Simulation summary

compound  symmetry  case  theory  remark  energy difference ΔE with respect to the zincblende phase [meV per atom]
6H-carborundum  P63mc  initial symmetry P63mc, configuration 2  r²SCAN  doubtful: it includes the strain energy of another functional's geometry  -0.17